Calculated properties

## CuTe2Cl (space group Cmce)
optB86b-vdW results
density: 5.56 g/cm3
energy relative to competing phases: 18 meV per atom

## orthorhombic Pd2TaGe3 (space group Pmc21, #26)
r2SCAN results
density: 10.36 g/cm3
energy relative to competing phases: 43 meV per atom
cohesive energy (E_coh): 4.98 eV atom⁻¹
N(E_F): 0.33 per eV per atom